HSE06 predicts that an interstitial hydrogen atom (H_i) in Nb2Ba4TeO12 in R3m has a trap level Et − Ev (-/+) of 2.60 eV and a trap depth Ec − Et (-/+) of 1.83 eV.
r2SCAN with HSE06 band edges gives iron substituting for scandium (Fe_Sc) in Nb3Sc11O24 in P1 (site 1a at 0.53 0.28 0.18) (remark: further charges may be stable) a trap level Et − Ev (-/0) of 3.53 eV, a trap depth Ec − Et (-/0) of 1.27 eV, a trap level Et − Ev (2-/-) of 4.20 eV and a trap depth Ec − Et (2-/-) of 0.60 eV.
HSE06 gives lead substituting for bismuth (Pb_Bi) in LuBiB2O6 in R-3 a trap level Et − Ev (-/+) of 1.34 eV and a trap depth Ec − Et (-/+) of 3.91 eV.
r2SCAN+rVV10 with HSE06 band edges predicts that fluorine substituting for sulfur (F_S) in CdS in P63mc (site 2b at 1/3 2/3 0.44) (remark: further charges may be stable) has a trap level Et − Ev (-/+) of 2.01 eV and a trap depth Ec − Et (-/+) of 0.17 eV.
DD-RSH-CAM predicts that Mg on Ga's site in GaAl4Sb5 in Imm2 has a trap level Et − Ev (-/0) of 0.03 eV and a trap depth Ec − Et (-/0) of 1.61 eV.
r2SCAN+rVV10 with HSE06 band edges gives carbon substituting for oxygen (C_O) in α-V2O5 in Pmmn (site 2a at 0.25 0.25 0.01) (remark: further charges may be stable) a trap level Et − Ev (3+/4+) of 1.65 eV and a trap depth Ec − Et (3+/4+) of 1.61 eV.
DD-RSH-CAM gives W on Ta's site in ferroelectric LiTaO3 in R3c a trap level Et − Ev (0/+) of 4.57 eV, a trap depth Ec − Et (0/+) of 2.11 eV, a trap level Et − Ev (-/0) of 4.86 eV, a trap depth Ec − Et (-/0) of 1.82 eV, a trap level Et − Ev (2-/-) of 5.23 eV and a trap depth Ec − Et (2-/-) of 1.45 eV.
r2SCAN with HSE06 band edges gives the yttrium self-interstitial (Y_i) in YB3O6 in Ibam a trap level Et − Ev (+/3+) of 3.74 eV, a trap depth Ec − Et (+/3+) of 3.19 eV, a trap level Et − Ev (0/+) of 5.08 eV, a trap depth Ec − Et (0/+) of 1.85 eV, a trap level Et − Ev (3-/2-) of 6.00 eV and a trap depth Ec − Et (3-/2-) of 0.93 eV.
r2SCAN with HSE06 band edges predicts that Sm on Cu's site in stannite Cu2BeSnS4 (remark: further charges may be stable; 4f levels left out) has a trap level Et − Ev (0/2+) of 0.67 eV and a trap depth Ec − Et (0/2+) of 0.48 eV.
r2SCAN predicts that the sulfur-vacancy pair (S_N–Va_N) in 2H-AlN has a trap level Et − Ev (2+/3+) of -0.08 eV, a trap level Et − Ev (+/2+) of 2.78 eV, a trap level Et − Ev (0/+) of 3.50 eV, a trap level Et − Ev (-/0) of 4.32 eV and a trap level Et − Ev (2-/-) of 4.78 eV.
r2SCAN with HSE06 band edges gives a vacant titanium site (Va_Ti) in TiSr2O3F2 in P4/nmm a trap level Et − Ev (+/2+) of 0.48 eV, a trap depth Ec − Et (+/2+) of 3.48 eV, a trap level Et − Ev (0/+) of 0.66 eV, a trap depth Ec − Et (0/+) of 3.30 eV, a trap level Et − Ev (-/0) of 1.32 eV and a trap depth Ec − Et (-/0) of 2.63 eV.
r2SCAN with HSE06 band edges gives fluorine substituting for sulfur (F_S) in SnCu2BaS4 in P3121 (site 6c at 0.06 0.56 0.05) a trap level Et − Ev (-/+) of 0.88 eV and a trap depth Ec − Et (-/+) of 0.72 eV.